Calculations on Cl on O's site in amorphous In-Ga-Zn oxide (In:Ga:Zn = 3:2:1) with r²SCAN (remark: a learned potential made the glass; not checked against measurements) yield a SD over sites of the energy of incorporation from ½Cl2 into an existing oxygen vacancy (charge +2 before, +1 after, Fermi level at the conduction band edge) of 0.55 eV.
Calculations on the O-site Cl dopant in amorphous InGaZnO (In/Ga/Zn = 1/1/2) with r²SCAN (remark: a learned potential made the glass; not checked against measurements; the sites that gave a value needn't be typical) yield a SD over sites of the energy of incorporation from ½Cl2 into an existing oxygen vacancy (charge 0 before, +1 after, Fermi level at the conduction band edge) of 0.30 eV.